Calculated properties

formula  system  functional  remark  d<sub>avg</sub> of the bonds involved in the stretching mode [Å]
OH-terminated amorphous SiO<sub>2</sub> (4.1 OH nm⁻²)  band of the symmetric C-H stretch of CH3 bonded to C (mixed with the antisymmetric C-H stretch of CH3 bonded to N; one mode per cell) at the reacting site after the step O-H* + (O)2Hf(NEtMe)2* → (O)3Hf(NEtMe)* + HNEtMe (earlier: Hf(NEtMe)4 binds at O-H and loses NEtMe as HNEtMe, then the grafted group loses NEtMe as HNEtMe to another O-H), 1.5 nm² cell  rev-vdW-DF2  one small patch, and a learned potential made the glass; the product may have lower forms  1.101